{"compound": "cubic ScIrBi", "space_group": "F-43m, cubic", "system": "neutral interstitial argon (Arᵢ), supercell size: 24 atoms, reference: pure elements", "method": "TPSS", "remark": "doubtful: it includes the strain energy of another functional's geometry", "energy of formation [eV]": 4.07}
{"compound": "triclinic Li₂TlMnBr₆", "space_group": "P-1, triclinic", "system": "neutral bromine monovacancy (V(Br)) (site 3 of 3), supercell size: 30 atoms, reference: pure elements", "method": "PET-OMat-S (machine-learned potential)", "energy of formation [eV]": 0.77}
{"compound": "tetragonal RbLiTe", "space_group": "P4/nmm, tetragonal", "system": "neutral interstitial oxygen (Oᵢ), supercell size: 48 atoms, reference: pure elements", "method": "MACE-MPA-0 (machine-learned potential)", "energy of formation [eV]": -1.58}
{"compound": "cubic GdCu₄In", "space_group": "F-43m, cubic", "system": "neutral indium monovacancy (V(In)), supercell size: 24 atoms, reference: pure elements", "method": "MACE-MPA-0 (machine-learned potential)", "energy of formation [eV]": 1.47}
{"compound": "tetragonal Ba₂Ta₅O₉", "space_group": "P4/mmm, tetragonal", "system": "neutral barium monovacancy (V(Ba)), supercell size: 32 atoms, reference: pure elements", "method": "PBEsol", "energy of formation [eV]": 2.98}
{"compound": "rhombohedral Hf₂MoFe₃", "space_group": "R-3m, rhombohedral", "system": "neutral molybdenum-on-hafnium antisite (Mo(Hf)), supercell size: 24 atoms, reference: pure elements", "method": "SevenNet-0 (machine-learned potential)", "remark": "not the ground state", "energy of formation [eV]": 1.08}
{"compound": "BaZnCr2O8", "space_group": "R-3", "system": "neutral Zn-on-Cr antisite, 36-atom cell, from the pure elements", "method": "PBEsol", "energy of formation [eV]": 9.90}
{"compound": "ordered In₀.₇₅Ga₀.₂₅Te₀.₁₂₅Se₀.₈₇₅", "system": "neutral indium monovacancy (V(In)) (site 3 of 6) in a sheet, supercell size: 32 atoms, reference: pure elements", "method": "PBEsol", "energy of formation [eV]": 2.03}
{"compound": "tetragonal Sc₄IrPd₃", "space_group": "P4/mmm, tetragonal", "system": "neutral scandium monovacancy (V(Sc)) (next to 8 Pd and 6 Sc), supercell size: 32 atoms, reference: pure elements", "method": "HSE06", "remark": "doubtful: it includes the strain energy of another functional's geometry", "energy of formation [eV]": 2.48}
{"compound": "ordered Sn₀.₇₅Ge₀.₂₅SSe", "system": "neutral selenium monovacancy (V(Se)) (site 1 of 4) in a sheet, supercell size: 36 atoms, reference: pure elements", "method": "PET-MAD-S 1.6 (machine-learned potential)", "energy of formation [eV]": 0.93}
{"compound": "orthorhombic AuAg₁₄Zn", "space_group": "Amm2, orthorhombic", "system": "neutral interstitial hydrogen (Hᵢ), supercell size: 32 atoms, reference: pure elements", "method": "vdW-DF2", "remark": "doubtful: it includes the strain energy of another functional's geometry", "energy of formation [eV]": 1.34}
{"compound": "cubic SrYPb₆", "space_group": "Fm-3m, cubic", "system": "neutral strontium monovacancy (V(Sr)), supercell size: 32 atoms, reference: pure elements", "method": "LDA", "remark": "doubtful: it includes the strain energy of another functional's geometry", "energy of formation [eV]": 2.45}
{"compound": "rhombohedral KBiSSe", "space_group": "R3m, rhombohedral", "system": "neutral sulfur monovacancy (V(S)), supercell size: 28 atoms, reference: pure elements", "method": "r²SCAN+SOC", "remark": "doubtful: it includes the strain energy of another functional's geometry", "energy of formation [eV]": 2.15}
{"compound": "triclinic In₃Ga₃AlAs₇", "space_group": "P1, triclinic", "system": "neutral aluminum-on-gallium antisite (Al(Ga)) (site 2 of 3), supercell size: 28 atoms, reference: pure elements", "method": "PET-OMAD-S (machine-learned potential)", "energy of formation [eV]": -0.24}
{"compound": "tetragonal ZnTiN₂ (zinc titanium nitride)", "space_group": "I-42d, tetragonal", "system": "neutral titanium-on-zinc antisite (Ti(Zn)), supercell size: 40 atoms, reference: pure elements", "method": "r²SCAN", "energy of formation [eV]": -1.39}
{"compound": "hexagonal Ba₂AgAuAs₂", "space_group": "P-6m2, hexagonal", "system": "neutral silver monovacancy (V(Ag)), supercell size: 24 atoms, reference: pure elements", "method": "PBEsol", "energy of formation [eV]": 0.66}
{"compound": "BaPtCu", "space_group": "P-6m2", "system": "neutral Cu vacancy, 24-atom cell, from the pure elements", "method": "PET-OMAD-S (machine-learned potential)", "energy of formation [eV]": 0.57}
{"compound": "orthorhombic FrHO", "space_group": "Cmc2₁, orthorhombic", "system": "neutral oxygen monovacancy (V(O)), supercell size: 36 atoms, reference: pure elements", "method": "PBEsol", "energy of formation [eV]": 3.79}
{"compound": "monoclinic PbP₂O₆", "space_group": "P2₁/c, monoclinic", "system": "neutral interstitial hydrogen (Hᵢ), supercell size: 72 atoms, reference: pure elements", "method": "PBEsol", "energy of formation [eV]": 2.30}
{"compound": "monoclinic YLuTa₂O₈", "space_group": "C2, monoclinic", "system": "neutral interstitial hydrogen (Hᵢ), supercell size: 24 atoms, reference: pure elements", "method": "MACE-MPA-0 (machine-learned potential)", "energy of formation [eV]": 0.45}
{"compound": "triclinic ordered KSbSe₀.₅Te₁.₅", "space_group": "P1, triclinic", "system": "neutral selenium-on-tellurium antisite (Se(Te)) (site 2 of 3), supercell size: 32 atoms, reference: pure elements", "method": "HSE06", "remark": "doubtful: it includes the strain energy of another functional's geometry", "energy of formation [eV]": -0.39}
{"compound": "LaAl2Si2", "space_group": "I4/mmm", "system": "neutral La vacancy, 45-atom cell, from the pure elements", "method": "r²SCAN+SOC", "energy of formation [eV]": 2.71}
{"compound": "La2Zn5Al3", "space_group": "P-4m2", "system": "neutral C interstitial, 30-atom cell, from the pure elements", "method": "r²SCAN", "energy of formation [eV]": 1.26}
{"compound": "rhombohedral TiVO₃", "space_group": "R32, rhombohedral", "system": "neutral titanium-on-vanadium antisite (Ti(V)), supercell size: 40 atoms, reference: pure elements", "method": "HSE06", "remark": "doubtful: it includes the strain energy of another functional's geometry", "energy of formation [eV]": -0.20}